NaLiAs2S4 (space group P1); at 0 K, r2SCAN+rVV10; maximum clamped Pockels coefficient r^S 19.60 pm/V; largest n³r at constant strain 416.2 pm/V; constant-strain n³r normalised by the permittivity along the field for the most favourable direction 28.84 pm/V
Ag2BeSiTe4 (space group I-4, no. 82); at 0 K, r2SCAN; maximum clamped Pockels coefficient r^S 5.88 pm/V; constant-strain n³r normalised by the permittivity along the field for the most favourable direction 14.78 pm/V; largest n³r at constant strain 158.3 pm/V
NaScSnO4 (space group Pmc21); at 0 K, r2SCAN+rVV10; maximum clamped Pockels coefficient r^S 2.18 pm/V; largest n³r at constant strain 14.7 pm/V; constant-strain n³r normalised by the permittivity along the field for the most favourable direction 1.26 pm/V
C6N6O3 (space group P21, no. 4); at 0 K, r2SCAN+rVV10; maximum clamped Pockels coefficient r^S 0.76 pm/V; largest n³r at constant strain 4.5 pm/V; constant-strain n³r normalised by the permittivity along the field for the most favourable direction 1.66 pm/V
silver cadmium aluminum telluride AgCdAlTe3 (space group C222, no. 21); at 0 K, r2SCAN; maximum clamped Pockels coefficient r^S 4.96 pm/V; largest n³r at constant strain 103.6 pm/V; constant-strain n³r normalised by the permittivity along the field for the most favourable direction 10.29 pm/V
Ag2GeMgS4 (space group Pc, no. 7); at 0 K, r2SCAN; maximum clamped Pockels coefficient r^S 3.01 pm/V; largest n³r at constant strain 41.0 pm/V; constant-strain n³r normalised by the permittivity along the field for the most favourable direction 5.06 pm/V
wurtz-kesterite Ag2S4SiZn; at 0 K, r2SCAN; maximum clamped Pockels coefficient r^S 2.86 pm/V; largest clamped electro-optic figure of merit n³r/ε with ε along the field 4.81 pm/V; clamped Pockels figure of merit n³r maximised over direction 41.5 pm/V
KSbB2O6 (space group Cc); at 0 K, r2SCAN; maximum clamped Pockels coefficient r^S 0.98 pm/V; largest clamped electro-optic figure of merit n³r/ε with ε along the field 0.60 pm/V; clamped Pockels figure of merit n³r maximised over direction 4.4 pm/V
CuSe7SiY3 (space group P63, no. 173); at 0 K, r2SCAN; maximum clamped Pockels coefficient r^S 0.93 pm/V; constant-strain n³r normalised by the permittivity along the field for the most favourable direction 1.24 pm/V; largest n³r at constant strain 21.5 pm/V
defect chalcopyrite zinc gallium selenide; at 0 K, r2SCAN; maximum clamped Pockels coefficient r^S 3.85 pm/V; largest clamped electro-optic figure of merit n³r/ε with ε along the field 6.90 pm/V; clamped Pockels figure of merit n³r maximised over direction 67.4 pm/V
cadmium zinc telluride Cd4ZnTe5 (space group R3m, no. 160); at 0 K, r2SCAN; maximum clamped Pockels coefficient r^S 6.93 pm/V; constant-strain n³r normalised by the permittivity along the field for the most favourable direction 13.71 pm/V; largest n³r at constant strain 147.1 pm/V
Ga2Se2Te (space group I41md, no. 109); at 0 K, r2SCAN; maximum clamped Pockels coefficient r^S 1.79 pm/V; largest clamped electro-optic figure of merit n³r/ε with ε along the field 3.40 pm/V; clamped Pockels figure of merit n³r maximised over direction 26.1 pm/V
BrCaNd3O4Se2 (space group Amm2, no. 38); at 0 K, r2SCAN+rVV10; maximum clamped Pockels coefficient r^S 2.17 pm/V; clamped Pockels figure of merit n³r maximised over direction 25.6 pm/V; constant-strain n³r normalised by the permittivity along the field for the most favourable direction 2.77 pm/V
As2BaS4 (space group P1, no. 1); at 0 K, r2SCAN+rVV10; maximum clamped Pockels coefficient r^S 26.71 pm/V; largest n³r at constant strain 606.3 pm/V; constant-strain n³r normalised by the permittivity along the field for the most favourable direction 36.18 pm/V
magnesium zinc oxide MgZn4O5 (space group Cmc21, no. 36); at 0 K, r2SCAN; maximum clamped Pockels coefficient r^S 3.55 pm/V; clamped Pockels figure of merit n³r maximised over direction 27.8 pm/V; largest clamped electro-optic figure of merit n³r/ε with ε along the field 3.16 pm/V
Ag2SiTe4Zn (space group I-4, no. 82); at 0 K, r2SCAN; maximum clamped Pockels coefficient r^S 6.87 pm/V; largest clamped electro-optic figure of merit n³r/ε with ε along the field 17.02 pm/V; clamped Pockels figure of merit n³r maximised over direction 192.2 pm/V
CdZn3S4 (space group I-42m); at 0 K, r2SCAN; maximum clamped Pockels coefficient r^S 2.52 pm/V; largest clamped electro-optic figure of merit n³r/ε with ε along the field 3.67 pm/V; clamped Pockels figure of merit n³r maximised over direction 32.2 pm/V
calcium zinc selenide CaZn2Se3 (space group Cc, no. 9); at 0 K, r2SCAN; maximum clamped Pockels coefficient r^S 3.80 pm/V; largest clamped electro-optic figure of merit n³r/ε with ε along the field 5.35 pm/V; clamped Pockels figure of merit n³r maximised over direction 47.6 pm/V
fluorosulfuryl azide (space group Cc, no. 9); at 0 K, r2SCAN+rVV10; maximum clamped Pockels coefficient r^S 2.45 pm/V; largest n³r at constant strain 9.0 pm/V; constant-strain n³r normalised by the permittivity along the field for the most favourable direction 3.36 pm/V
boron carbide (space group Cm, no. 8); at 0 K, r2SCAN; maximum clamped Pockels coefficient r^S 0.23 pm/V; constant-strain n³r normalised by the permittivity along the field for the most favourable direction 0.549 pm/V; largest n³r at constant strain 4.0 pm/V
AsCdP (space group I212121, no. 24); at 0 K, r2SCAN; maximum clamped Pockels coefficient r^S 0.56 pm/V; constant-strain n³r normalised by the permittivity along the field for the most favourable direction 1.19 pm/V; largest n³r at constant strain 20.3 pm/V
As4Ga4SZn (space group R3m, no. 160); at 0 K, r2SCAN+rVV10; maximum clamped Pockels coefficient r^S 2.62 pm/V; largest n³r at constant strain 83.8 pm/V; constant-strain n³r normalised by the permittivity along the field for the most favourable direction 6.71 pm/V